Calculated properties

hydroxylated monoclinic HfO2(001), with 7.6 bridging OH per nm², surface Hf atom (bonded to 6 O, and to N of the adsorbate; 1.2 Å below the adsorbate-free surface's top heavy atom) beside intact adsorbed NF3, coverage 0.95 per nm²
functional: r2SCAN ΔSCF on r2SCAN+rVV10 geometries
remark: its lab check passed, but had no case like this; at best metastable, as a reacted form is lower; less sure for a transition metal in a compound
hafnium 4f7/2 core-electron binding energy shift (ΔCEBE) from the same level in the substrate: 0.02 eV
initial-state contribution to the substrate-referenced hafnium 4f7/2 binding-energy shift: -0.20 eV
final-state contribution to the Hf 4f7/2 core-level shift relative to the substrate peak: 0.22 eV